With HSE06+D3(BJ), we obtain for Y₂H₂SeS₃ (Pm, #6) (+1.5% uniaxial strain along [010]) a lowest optical-branch frequency at the BZ center (negative for an imaginary mode) of 55.16 cm-1.
Calculations on Ga₄NP₂As (Pmm2, #25) with GFN1-xTB (tight binding) yield a cell volume per atom of 20.2 Å3/atom.
With PBEsol, we obtain for Cu2TlAlSeS3 (P1) a bulk modulus K of 73 GPa.
Calculations on RuPdAs (P4/nmm, #129) with PBEsol yield a cell volume per atom of 15.3 Å3/atom.
With MACE-MPA-0 (machine-learned potential), we obtain for TaVGa (Imma) (+0.5% biaxial strain in the (100) plane) (remark: without LO-TO splitting) a highest-frequency Γ mode without LO–TO splitting of 292 cm-1.
In the lab, La2O3 (C-form, Ia-3) shows an optical gap of 5.6 eV (film, onset of strong absorption, UV absorption edge). With HSE12+SOC, we obtain for La₂O₃ (P3̄m1, #164) (at 8 GPa) a calculated minimum direct band gap of 5.823 eV.
Calculations on ordered In₀.₅Ga₀.₅S (I4/mcm, #140) with PBEsol (remark: without LO-TO splitting) yield a highest-frequency Γ mode without LO–TO splitting of 387 cm-1.
Calculations on SrZn₂GaGe (Imm2, #44) with PBEsol yield a bulk modulus K of 60 GPa.
In experiments on unstrained Ni3Si (cubic, Pm-3m), the density is 7.87 g/cm³ (calculated from X-ray lattice constants). With r2SCAN, we obtain for L12 Ni₃Si (-1% uniaxial strain along [110]) a density ρ of 8.190 g/cm3, a mean nearest-neighbour distance of 2.425 Å, a shortest Ni–neighbor distance in the first coordination shell of 2.425 Å, a maximum first-shell bond length around nickel of 2.452 Å and a mean transverse strain ε_trans of 0.276 %.
Calculations on KSe₈ (I4/mmm, #139) with LDA yield a lowest optical-branch frequency at the BZ center (negative for an imaginary mode) of -27.80 cm-1.
With PBEsol, we obtain for AuAsTe4 (C2/m) (+1.5% uniaxial strain along [100], other dimensions held) a DOS within ~0.2 eV of EF of 0.506 states/eV per atom, an elastic strain energy of 1.667 meV per atom and a uniaxial stress (tension positive) of 1.354 GPa.
Calculations on SrMg₂Sn₂ (I4/mmm, #139) (+1.2% uniaxial strain along [110]) with MACE-MPA-0 (machine-learned potential) (remark: without LO-TO splitting) yield a highest-frequency Γ mode without LO–TO splitting of 223 cm-1.
With HSE06+D3, we obtain for TlBiCl6 (P312) a calculated minimum direct band gap of 3.416 eV.
Calculations on WNi₃ (P6₃/mmc, #194) with AM05 yield a formation enthalpy of -0.06 eV per atom.
With r2SCAN, we obtain for MgSnTe₂ (R3̄m, #166) a DOS within ~0.2 eV of EF of 0.014 states/eV per atom.
With HSE06+BSE, we obtain for α-CdSO4 (Pmn21) a binding energy E_bind of the lowest momentum-direct exciton of 0.813 eV and a refractive index at λ = 589 nm from the Bethe–Salpeter equation of 1.766.